First-principles data

## SrCaF4 (#123)
SCAN+rVV10 results
atomic volume: 14.6 Å³/atom

## BaLaPd2P2 (#164), at a pressure of 3 GPa
optB86b-vdW results
atomic volume: 21.7 Å³/atom

## MnPt3Ga2 (#164)
DFT (r2SCAN) results
remark: not the ground state
atomic volume: 15.0 Å³/atom

## Al2In2N2PAs (#25)
DFT (LDA) results
atomic volume: 17.3 Å³/atom

## LiMoOsAl (#216), biaxially strained by +2.4% in the (001) plane
DFT (r2SCAN) results
atomic volume: 14.1 Å³/atom

## FrBa2F5 (#139)
PET-MAD-S 1.6 (machine-learned potential) results
atomic volume: 22.1 Å³/atom

## Rb2K3AgO2Te (#25), biaxially strained by +1% in the (100) plane
DFT (r2SCAN) results
atomic volume: 32.1 Å³/atom

## Au2Cu2SnSb (#107)
DFT (r2SCAN) results
atomic volume: 18.4 Å³/atom